[r2SCAN] N vacancy near the SiO2/GaN interface, polar faces of GaN, 1.3 Å from the SiO2/Ga-face GaN(0001) interface (interface 1), on the GaN side (remark: one site in one model; a metastable level in HSE06; the defect moves or rebonds away from this site; includes a wider rearrangement of the stack; an unsure charge correction; the same calculation in HSE06 missed its lab check): (+3/+2) charge transition level above the VBM of GaN = 2.10 eV